First-principles data

With r2SCAN on r2SCAN+rVV10 geometries, we obtain for a free-standing (112) film of 8 cation layers cut from tetragonal (P42/nmc) Hf0.5Zr0.5O2 (indexed on a 3.6 × 3.6 × 5.2 Å cell, Hf and Zr in alternate planes, with 3 HF taken up on each face per 37 Å² cell) (remark: not checked against measurements; it may have no barrier to the lower form; sensitive to the arrangement of H; only metastable) an absolute difference in E_vac between the top and bottom surfaces of 0.01 eV.
Calculations on a polar o-phase (Pca21) ZrO2 (100) film with 6 layers of metal ions and vacuum on both sides (polar axis: c, adsorbed H2O: 4 per face, cell area: 26 Å²) with r2SCAN+rVV10 (remark: not checked against measurements; some molecules are loosely bound and turn easily; sensitive to the arrangement of H) yield an absolute difference in E_vac between the top and bottom surfaces of 1.56 eV and a shift in bulk-based ionization potential from the bare-slab value (averaged over both surfaces) of -1.29 eV.
With PBEsol on r2SCAN+rVV10 geometries, we obtain for a free-standing (110) film of 6 cation layers cut from tetragonal (P42/nmc) HfO2 (indexed on a 3.6 × 3.6 × 5.2 Å cell, with 1 HCl taken up on each face per 26 Å² cell) (remark: not checked against measurements; the film left that phase as it relaxed, and what it became depends on the search; sensitive to the arrangement of H) an absolute difference in E_vac between the top and bottom surfaces of 0.00 eV.